Calculated properties

crystal; space group; case; theory; remark; magnetization M [μB/atom]; lab value
Fe3Ir; -; (100) thin film, thickness ≈ 8 Å, indexed as {0001} in the underlying hexagonal cell; DFT-PBEsol; doubtful; 0.44; -
orthorhombic Rb2VCl3F(100) slab; Immm; d_slab = 8.4 Å; hybrid DFT (HSE06); not the ground state; 0.43; -
orthorhombic CoNi2; Immm; -; DFT (LDA); -; 0.94; -
NiAlS2; I-42d; (110) surface, 5.5 Å film; hybrid DFT (HSE06); -; 0.25; -
orthorhombic LaCrS3(010) slab; Pnma; d_slab = 7.5 Å; DFT-PBEsol; -; 0.60; -
Fe4Ni; -; (10-11) film, about 8 Å thick ({733} on the underlying cubic axes), with Ru for the outermost Fe; DFT (r2SCAN); -; 2.21; -
DyAgSb2; P4/nmm; (100) surface, 4.3 Å film; DFT-PBEsol; -; 1.15; -
Fe10Si; -; (100) film, about 10 Å thick, with Co for the outermost Fe; DFT (r2SCAN); -; 2.28; -
cubic Np4S3O; Pm-3m; -; DFT-PBEsol; -; 1.84; -
hexagonal Co; P6/mmm; -; DFT-PBEsol; -; 1.62; Co (P63/mmc): saturation moment per atom 1.72 μB (bulk)
Fe2PtAu; P4/mmm; (110) surface, 3.8 Å film; DFT (LDA); -; 1.66; -
L12 VPd3(111) slab; -; d_slab = 4.4 Å; DFT (LDA); -; 0.38; -
trigonal Mg2MnI6; P-31m; -; rVV10; -; 0.56; -
tetragonal Co8Al(101) slab; I4/mmm; d_slab = 9.4 Å; BLYP; -; 1.37; -
rhombohedral PtPdNi2(11-20) slab; R-3m; d_slab = 4.0 Å; DFT (r2SCAN); -; 0.66; -
LaCoNiAs2; -; (100) thin film, ~8 Å thick; DFT (r2SCAN); -; 0.24; -
orthorhombic Mn2Pt6Ni(001) slab; Fmmm; d_slab = 11.6 Å; DFT (LDA); not the ground state; 0.89; -
Sr2CoTcO6; I4/m; (100) surface, 5.5 Å film; hybrid DFT (HSE06); not the ground state; 0.20; -
tetragonal CrCo5Ga4; P4/mmm; -; DFT (r2SCAN); -; 0.44; -
orthorhombic ZrTi3Fe2As3; Amm2; -; DFT-PBEsol; -; 0.24; -
H2CoO2; P-3m1; -; DFT (LDA); -; 0.60; -
FeSb2O6; -; (100) film, about 9 Å thick; DFT-PBEsol; -; 0.47; -
orthorhombic KFe2Se3; Cmcm; -; DFT (r2SCAN); -; 0.83; -
rhombohedral Fe2PtNi(10-10) slab; R-3m; d_slab = 4.5 Å; hybrid DFT (HSE06); -; 1.97; -
orthorhombic MgVO3(110) slab; Cmcm; d_slab = 14.0 Å; N12-SX; -; 0.20; -
CdMn2Br6; P-31m; sheet, 1 layer; rVV10; -; 1.11; -
orthorhombic Rb2CoO3(110) slab; Cmce; d_slab = 7.8 Å; WC; not the ground state; 0.49; -
PrCd2; -; (10-10) thin film, ~9 Å thick; DFT (r2SCAN); -; 1.07; -
orthorhombic CrIrCo2(001) slab; Cmcm; d_slab = 8.0 Å; DFT (r2SCAN); doubtful; 1.01; -
trigonal Mn2SnF6; P-31m; -; r2SCAN+rVV10; -; 1.11; -
monoclinic FePd4Co2Pt2; C2/m; -; DFT-PBEsol; -; 0.98; -
monoclinic InMnF3(100) slab; C2/m; d_slab = 21.6 Å; DFT-PBEsol; not the ground state; 1.00; -